When MgZnO$_{2}$, Pmc2₁ phase, with 12.5% of Zn replaced by Mo (2.6 × 10^21 cm^-3) (ordered-alloy crystal, periodically repeated neutral dopant, fixed undoped r2SCAN cell, mirror-only (m) site, no spin–orbit coupling) is calculated with DFT-r2SCAN (remark: not checked against measurements; the host is distorted throughout the cell; another form is close in energy, and other methods may prefer it; the valence band edge is ill-defined), the band center of the lowest majority-spin Mo d-derived CB state above the valence-band maximum is 3.64 eV, the onset of the lowest majority-spin Mo d-derived states in the conduction band above the VBM is 3.56 eV, the top of the lowest spin-majority Mo d-derived band in the CB, measured from the VBM is 3.71 eV, the occupancy of the lowest majority-spin Mo d level in the conduction band is 0.0 % and the molybdenum share of the lowest majority-spin Mo d band in the conduction band is 71 %.